Calculated properties

* ZrSnS3 [#62], (001) face: r²SCAN+rVV10 surface energy 0.22 J/m²